DFT results

* monoclinic Li5AgP2O8 in Pm, monoclinic: DFT-r2SCAN theoretical least direct gap 4.17 eV
* orthorhombic CuKCs2SiTe4 in P2_12_12_1, orthorhombic: DFT-r2SCAN theoretical least direct gap 1.48 eV, theoretical band gap with spin-orbit coupling 1.39 eV
* orthorhombic Al2ZnGeSb4 in Pmn2_1, orthorhombic: DFT-HSE06 theoretical least direct gap 1.00 eV
* tetragonal ordered LiTlHg0.5Cd0.5S2 in P-4m2, tetragonal: DFT-r2SCAN theoretical least direct gap 1.83 eV
* rhombohedral SiSF8 in R3m, rhombohedral: DFT-HSE06 theoretical least direct gap 7.13 eV
* tetragonal BaRb6Si8O20 in P4/mbm, tetragonal: DFT-r2SCAN theoretical least direct gap 4.92 eV
* orthorhombic PtFeKO4 in Pmmn, orthorhombic: r2SCAN+U theoretical least direct gap 1.82 eV
* monoclinic BiGd3O3 in C2/m, monoclinic: DFT-HSE06 theoretical least direct gap 0.96 eV
* monoclinic Bi3TlTe2I6 in C2, monoclinic: optB86b-vdW theoretical least direct gap 1.38 eV
* rhombohedral ordered ZnIn0.5Al1.5O4 in R-3m, rhombohedral: DFT-r2SCAN theoretical least direct gap 3.63 eV
* CsAgCuTaTe4 in Ama2: DFT-HSE06 theoretical least direct gap 1.97 eV, theoretical band gap with spin-orbit coupling 1.88 eV
* tetragonal MnCaGe in P4/nmm, tetragonal: DFT-HSE06 theoretical least direct gap 0.45 eV, theoretical band gap with spin-orbit coupling 0.44 eV
* rhombohedral Ba3As2O8 in R-3m, rhombohedral: DFT-HSE06 theoretical least direct gap 6.49 eV
* monoclinic SnCaNaCl3F2 in Cm, monoclinic: DFT-r2SCAN theoretical least direct gap 3.08 eV, theoretical band gap with spin-orbit coupling 2.98 eV
* NF3 in Pa-3: r2SCAN+rVV10 theoretical least direct gap 7.42 eV
* (NO2)B2F7 in C2/c: DFT-HSE06 theoretical least direct gap 6.19 eV
* tetragonal Al2ZnTe4 in P-42c, tetragonal: DFT-HSE06 theoretical least direct gap 2.37 eV, density 4.81 g/cm³, energy above competing phases -6 meV/atom; vs observed: Al2ZnTe4 (phase not stated): density 4.95 g/cm³ (structure assignment uncertain)
* orthorhombic Sr4Sb2Se in Pbam, orthorhombic: DFT-HSE06 theoretical least direct gap 1.01 eV
* orthorhombic N2O3 in P2_12_12_1, orthorhombic: HSE06+D3 theoretical least direct gap 2.93 eV, density 1.67 g/cm³, energy above competing phases 169 meV/atom; vs observed: N2O3 (solid): density 1.694 g/cm³ (158 K)
* rhombohedral RuRb4F6 in R-3c, rhombohedral: DFT-HSE06 theoretical least direct gap 3.54 eV
* orthorhombic BeF2 in Cmc2_1, orthorhombic: DFT-HSE06 theoretical least direct gap 10.97 eV
* tetragonal Sc2Ba2O5 in P4/mmm, tetragonal: DFT-r2SCAN theoretical least direct gap 1.91 eV
* Pt2SnSiSe2 in R3: DFT-HSE06 theoretical least direct gap 1.42 eV
* monoclinic TaCu2TlTe4 in C2, monoclinic: DFT-HSE06 theoretical least direct gap 1.61 eV
* Zn2MnO3 in Cmc21: DFT-HSE06 theoretical least direct gap 1.98 eV, density 5.21 g/cm³, energy above competing phases 11 meV/atom
* tetragonal AuI in P4/nmm, tetragonal: DFT-HSE06 theoretical least direct gap 0.97 eV
* trigonal W4Bi3P3S8 in P3, trigonal: DFT-HSE06 theoretical least direct gap 1.70 eV
* Cd4SeS3 in Pmn21: DFT-HSE06 theoretical least direct gap 2.04 eV
* monoclinic WHg3O4 in C2/c, monoclinic: r2SCAN+U theoretical least direct gap 1.92 eV
* HgI2 in P63/mmc: DFT-HSE06 theoretical least direct gap 1.60 eV; vs observed: HgI2 (tetragonal (red), P42/nmc): band gap 2.1 eV (single crystal)
* WO3 in P63cm: DFT-HSE06 theoretical least direct gap 3.49 eV, density 6.41 g/cm³, energy above competing phases 9 meV/atom; vs observed: WO3 (P21/c): smallest direct gap 3.5 eV (direct optical gap, photoelectrochemical), density 7.16 g/cm³ (specific gravity)
* monoclinic NbBa2Li3N4 in Cc, monoclinic: DFT-HSE06 theoretical least direct gap 3.35 eV, theoretical band gap with spin-orbit coupling 3.27 eV, density 4.76 g/cm³, energy above competing phases 3 meV/atom